{"formula": "Ta3N5 (amorphous)", "case": "reaction Ta-N + H2 → Ta-H + H-N of one molecule with one Ta-N bond, at one 2.2 Å bond picked for a low transition state and for a low product, with the attacked Ta bonded to 6 N, and the leaving N to 3 Ta at angles of 94° and 172° to the bond", "xc": "transition-state theory on r2SCAN+rVV10", "remark": "not checked against measurements; a learned potential made the glass; the attacked bond doesn't fully break; no tunnelling or back reaction", "log10 of the prefactor in s⁻¹ (including the zero-point term, 25 °C)": 13.1, "log10 of the prefactor in s⁻¹ (including the zero-point term, 400 °C)": 12.8, "log10 of the prefactor in s⁻¹ (including the zero-point term, 900 °C)": 12.6}
{"formula": "amorphous hydrogenated silicon carbide (a-SiC:H) containing 42 at.% hydrogen (Si40C44H60 model)", "case": "reaction Si-C + CH3OH → Si-OCH3 + H-C of one molecule with one Si-C bond, at one 1.89 Å bond picked for a low product, with the attacked Si bonded to 4 C, and the leaving C to 1 H and 3 Si at angles of 84°, 113° and 116° to the bond", "xc": "transition-state theory on r2SCAN+rVV10", "remark": "not checked against measurements; the glass is a bond-switching model; no tunnelling or back reaction", "log10 of the prefactor in s⁻¹ (including the zero-point term, 25 °C)": 12.8, "log10 of the rate constant in s⁻¹ (once the molecule is beside the bond, 400 °C)": -0.3, "log10 of the rate per bond in s⁻¹ (in equilibrium with the gas at 1 bar, 400 °C)": -9.6, "log10 of the prefactor in s⁻¹ (including the zero-point term, 400 °C)": 12.5, "log10 of the rate constant in s⁻¹ (once the molecule is beside the bond, 900 °C)": 5.1, "log10 of the rate per bond in s⁻¹ (in equilibrium with the gas at 1 bar, 900 °C)": -3.8}
{"formula": "borosilicate glass with four B to 15 Si (modelled as Si30B8O72)", "case": "reaction Si-O + NH3 → Si-NH2 + H-O of one molecule with one Si-O bond, at one 1.61 Å bond picked as typical, with the attacked Si bonded to 4 O, and the leaving O to 2 Si at an angle of 148° to the bond", "xc": "transition-state theory on r2SCAN+rVV10", "remark": "not checked against measurements; the glass is a bond-switching model; no tunnelling or back reaction", "log10 of the prefactor in s⁻¹ (including the zero-point term, 900 °C)": 9.2}
{"formula": "In2O3 (amorphous)", "case": "reaction In-O + H2S → In-SH + H-O of one molecule with one In-O bond, at one 2.1 Å bond picked as typical, with the attacked In bonded to 5 O, and the leaving O to 4 In at angles of 99°, 106° and 126° to the bond", "xc": "transition-state theory on r2SCAN+rVV10", "remark": "not checked against measurements; a learned potential made the glass; other bonds change too; no tunnelling or back reaction", "log10 of the prefactor in s⁻¹ (including the zero-point term, 25 °C)": 13.7, "log10 of the prefactor in s⁻¹ (including the zero-point term, 400 °C)": 13.4, "log10 of the prefactor in s⁻¹ (including the zero-point term, 900 °C)": 13.3}
{"formula": "amorphous GeSe", "case": "reaction Ge-Ge + HF → Ge-F + H-Ge of one molecule with one Ge-Ge bond, at one 2.62 Å bond picked for a low transition state, with the attacked Ge bonded to 2 Se and 2 Ge, and the leaving Ge to 1 Se and 2 Ge at angles of 81° and 101° to the bond", "xc": "transition-state theory on r2SCAN+rVV10", "remark": "not checked against measurements; a learned potential made the glass; other bonds change too; no tunnelling or back reaction", "log10 of the prefactor in s⁻¹ (including the zero-point term, 900 °C)": 13.5}
{"formula": "ZnSnO3 (amorphous)", "case": "reaction Zn-O + H2O → Zn-OH + H-O of one molecule with one Zn-O bond, at one 1.98 Å bond picked for a low product, with the attacked Zn bonded to 5 O, and the leaving O to 2 Zn and 2 Sn at angles of 94°, 102° and 108° to the bond", "xc": "transition-state theory on r2SCAN+rVV10", "remark": "not checked against measurements; a learned potential made the glass; other bonds change too; includes the molecule's move from another atom, where it may react more easily; the attacked bond doesn't fully break; no tunnelling or back reaction", "log10 of the prefactor in s⁻¹ (including the zero-point term, 25 °C)": 14.9, "log10 of the prefactor in s⁻¹ (including the zero-point term, 400 °C)": 14.0, "log10 of the prefactor in s⁻¹ (including the zero-point term, 900 °C)": 13.7}